Computed values

Fe2P-type NiCoP, (11-21) face
functional: DFT-r2SCAN
meta-GGA (r2SCAN) adsorption energy for *N: -0.79 eV
meta-GGA (r2SCAN) adsorption energy for *O: -0.42 eV
E_ads(N) − E_ads(O) (r2SCAN): -0.37 eV